Computed values

| Formula | Symmetry | Method | Result |
|---|---|---|---|
| intermetallic Ca<sub>4</sub>LaAg<sub>3</sub> | I4/mcm | r²SCAN | volume 29.9 Å³ per atom |
| silver rhenium oxide (Ag<sub>3</sub>ReO<sub>5</sub>) | R-3 | r²SCAN | volume 17.0 Å³ per atom |
| zirconium vanadium antimonide (ZrVSb) | I4/mmm | GGA-PBEsol | density 7.70 g/cm³; states at Fermi level 0.62 per eV per atom |
| Hf(CN2)2 | C2/c | r²SCAN | shear modulus 17 GPa; Young's modulus 45 GPa |